First-principles data

When CaMg2P2O8 (10-11) [#147] (11.5 Å thick film) is calculated with HSE06, the electron affinity is 1.64 eV.